With r2SCAN, we obtain for Ga1 Ir3 Y2 (R-3m) a resistivity at 300 K of 36.1 μΩ cm.
With MACE-MPA-0 (machine-learned potential), we obtain for H6 Ir1 La1 (R-3m) a volume of 9.5 Å³ per atom.
With LDA, we obtain for 1T-HfSe2 (P-3m1) ([1-100] axis strained uniaxially by +1.6%) an energy relative to the unstrained cell of 1.905 meV/atom and a uniaxial stress, positive in tension of 1.889 GPa.
With HSE06, we obtain for Ir1 Na1 Te2 (P6_3/mmc) a lattice constant a of 4.024 Å, a lattice constant c of 14.82 Å, a density of 7.520 g/cm³, a mean distance to the nearest neighbour of 2.836 Å, a shortest distance from Na to its first shell of neighbours of 3.329 Å and a longest distance from Na to its first shell of neighbours of 3.329 Å.
Calculations on ordered Sn0.375Si0.125Ge0.5 (Amm2) with r2SCAN yield a volume of 26.9 Å³ per atom.
Calculations on YPtGe (P63mc) with PBEsol yield a calculated band gap of 0.00 eV.
With r2SCAN+D3(BJ)-ATM, we obtain for Al1 Bi1 O6 Zn2 (R3) a mean electronic relative permittivity of 4.920 and a long-wavelength refractive index (mean over directions) of 2.218.
Calculations on B2 Co1 Ni1 (Amm2) (at 8 gigapascals) with optB88-vdW yield a volume of 7.7 Å³ per atom.
Calculations on Nb1 Pt2 (Immm) ((001)-plane biaxial strain: +1.6%) with SOGGA11 yield a lowest optical phonon at the zone centre (negative if imaginary) of 94.46 cm⁻¹.
Calculations on Ga1 Nb1 Ni4 (C2/m) ((010)-plane biaxial strain: -1%) with r2SCAN yield a longest distance from Ni to its first shell of neighbours of 2.701 Å and a strain normal to the (010) plane of 1.486 %.
Calculations on C1 Ta1 Zr1 (R3m) (with the lattice vectors of TiTaC) with mBEEF yield a density of states within about 0.2 eV of the Fermi level of 0.576 states/eV per atom, a mean Fermi velocity of 4.412 10⁵ m/s, a Drude plasma energy (mean over directions) of 5.208 eV, a Drude plasma energy (in the basal plane) of 5.026 eV, a Drude plasma energy (along c) of 5.553 eV and a resistivity times mean free path, ρλ (mean over directions) of 9.782 10⁻¹⁶ Ω m².
Calculations on In2Al2As3Sb (R3m) (+1% uniaxial strain along [1-100]) with HSE06 yield a calculated smallest direct gap of 0.173 eV.
With HSE06, we obtain for Ag1 Ni4 Sc1 (F-43m) a calculated band gap of 0.00 eV.
With SCAN+rVV10, we obtain for As1 Ca1 Ge1 Ru2 (I4mm) a volume of 17.6 Å³ per atom.
Calculations on stannite CuZn2InS4 (I-42m) with HSE06 yield a calculated smallest direct gap of 2.069 eV.
With SevenNet-l3i5 (machine-learned potential), we obtain for B19 TiPd (Pmma) (+3.38% [001]/[100] shear strain) an energy relative to the unstrained cell of 0.482 meV/atom and a shear stress of 0.288 GPa.
Calculations on Mn4 Sc1 Ti1 (F-43m) with r2SCAN (remark: doubtful) yield a density of states within about 0.2 eV of the Fermi level of 0.445 states/eV per atom, a spin polarisation near the Fermi level of 54.25 %, an elastic constant C11 of 248.5 GPa, an elastic constant C12 of 116.6 GPa, an elastic constant C44 of -191.7 GPa and a largest spin moment on one atom of 1.451 μB.
In the lab, unstrained Ga1 Na1 O2 (β-NaFeO2 type, Pna21) shows a density of 3.91 g/cm³. Calculations on Ga1 Na1 O2 (I-42d) ((100)-plane biaxial strain: -2%) with r2SCAN yield a lattice constant c of 7.514 Å, a density of 4.142 g/cm³, a mean distance to the nearest neighbour of 1.956 Å, a shortest distance from Ga to its first shell of neighbours of 1.839 Å, a longest distance from Ga to its first shell of neighbours of 1.847 Å and a strain normal to the (100) plane of 1.455 %.
With PET-MAD-S 1.6 (machine-learned potential), we obtain for famatinite-type Cu3AsSe4 (+4.5% [110]/[001] shear strain) a lowest optical phonon at the zone centre (negative if imaginary) of 62.05 cm⁻¹.
With HSE06, we obtain for B2 CoZr (Pm-3m) (remark: not the ground state; without LO-TO splitting) a top optical phonon of 197 cm⁻¹.
With B1WC, we obtain for Ga2 In2 N5 Y1 (Imm2) (with the lattice vectors of ScIn2Ga2N5) a calculated band gap of 1.63 eV.
Calculations on Au2 Li1 Mg1 (Cmmm) with optB88-vdW yield a density of states within about 0.4 eV of the Fermi level of 0.272 states/eV per atom.
Calculations on Mn1 Ni3 S4 (P-43m) ((110)-plane biaxial strain: -1.5%) with LDA yield a calculated band gap of 0.00 eV.
With PBEsol, we obtain for TiWCrC3 (P3m1) a bulk modulus of 299 GPa.
Calculations on Mo1 Pt2 (Immm) with PBEsol+SOC yield a calculated band gap of 0.00 eV.
Calculations on Pb3SnTe4 (Cmmm) with HSE06 yield a calculated smallest direct gap of 0.617 eV.
Calculations on V2MoO8 (Cmm2) (-1.5% uniaxial strain along [010]) with PBEsol yield a lowest optical phonon at the zone centre (negative if imaginary) of -160.8 cm⁻¹.
Calculations on Hf2 Se4 Te2 Ti1 (P3m1) with r2SCAN+D3(BJ) (remark: without LO-TO splitting) yield a top optical phonon of 286 cm⁻¹.
Calculations on ZnSnF6 (P312) with HSE06 (remark: doubtful: it includes the strain energy of another functional's geometry) yield an energy of formation of -2.54 eV per atom.
With r2SCAN+rVV10, we obtain for ordered In0.2Ga0.8P0.6As0.4 (R3m) a mean electron mass of 0.16 electron masses.
With HSE06, we obtain for Au2CdGeTe4 (I-42m) a calculated band gap of 0.00 eV.
With PBEsol, we obtain for ordered GaP0.5Sb0.5 (P3m1) a volume of 24.1 Å³ per atom.